Within DFT (PBEsol), orthorhombic Cd<sub>2</sub>ZnTe<sub>3</sub> (space group Imm2) (-0.75% uniaxial strain along [001]) is found to have a calculated E<sub>g</sub>^dir of 0.781 eV.